First-principles data

perovskite-type RbNbO₃ [Amm2, orthorhombic], neutral Rb vacancy, 30-atom cell / WC (remark: doubtful) / net spin moment of the cell 0.114 μB / largest spin moment on one atom 0.014 μB
monoclinic NaAgIn₂S₄ [C2, monoclinic] / HSE06@PBE / calculated band gap 2.1 eV
hexagonal SrTiTe₃ [P6₃/mmc, hexagonal] / DFT-r2SCAN / density 5.471 g/cm³ / mean distance to the nearest neighbour 2.973 Å / lattice constant a 7.604 Å / lattice constant c 6.283 Å / mean distance from Sr to its 12 nearest neighbours 3.793 Å
SnGe₃S₄Se₄, freestanding sheet / HSE06@PBE (remark: doubtful) / electron affinity 5.3 eV
Hf₃ZrS₈, freestanding sheet / DFT-r2SCAN (remark: doubtful) / mean electron effective mass 0.50 electron masses
cubic Sc₃LaN [Pm-3m, cubic] / DFT-PBE / density of states within about 0.4 eV of the Fermi level 1.102 states/eV per atom
rhombohedral MgZnO₂ [R-3m, rhombohedral] / PBE0@PBE / calculated band gap 4.9 eV [observed: Mg0.5Zn0.5O (alloy): band gap = 4.5 eV (film, metastable solid solution)]
Sr2PdO3 [Immm], (001) surface, 19.1 Å film / DFT-r2SCAN / surface energy 0.7 J/m²
(010)-oriented orthorhombic Ag₂SO₄ surface, 5.7 Å film / DFT-r2SCAN / mean distance to the nearest neighbour 1.729 Å / distance between the film's outermost nuclei 4.544 Å / shortest distance between two atoms 1.469 Å
(100)-oriented orthorhombic HfSnO₄ surface [Cmmm, orthorhombic], 6.7 Å film / DFT-PBEsol / electron affinity 5.9 eV
monoclinic HfNbAl₆ [C2/m, monoclinic], Ge-for-Al substitution (next to 8 Al, 3 Hf and 1 Nb), 1 in 18 / DFT-PBE / substitution energy 0.1 eV
Au, (111) thin film, about 12 Å thick, with Fe for the outermost Au / DFT (LDA) / work function 4.9 eV
InAlPSb [P3m1] / DFT-PBE (remark: without LO-TO splitting) / highest zone-center phonon frequency 321 cm⁻¹
(11-20)-oriented NiAs-type CrTe surface [P6₃/mmc, hexagonal], 8.2 Å film / DFT-PBE / mean distance to the nearest neighbour 2.760 Å / distance between the film's outermost nuclei 6.516 Å / shortest distance between two atoms 2.733 Å
(11-20)-oriented trigonal CdMnTe₂ surface [P-3m1, trigonal], 4.1 Å film / DFT-PBEsol / surface energy 0.2 J/m²
(010)-oriented orthorhombic TiNbGe₂ surface [Cmmm, orthorhombic], 9.4 Å film / DFT-PBEsol / density of states within about 0.2 eV of the Fermi level 0.683 states/eV per atom